Calculated properties

hydrogen interstitial (H_i) in a-In-Si-Zn-O with In:Si:Zn = 3:1:2, in charge state +1, bonded as H–O(Zn)(In)2 with O–Zn 2.14 Å and O–In 2.18, 2.18 Å, next O 1.69 Å from H by r²SCAN (remark: a learned potential made the glass; this method's wavenumbers just missed their lab check) → harmonic O-H stretch wavenumber 3047 cm-1, O-H bond length 1.001 Å, Bader charge of H 0.62 e